DFT results

compound  space group  method  result
cubic Y3Ni6Zn2 intermetallic  Im-3m, No. 229  r2SCAN+rVV10  net magnetic moment 0.00 μB per atom
trigonal PdTeSe  P3m1, No. 156  optB86b-vdW  volume 22.1 Å³ per atom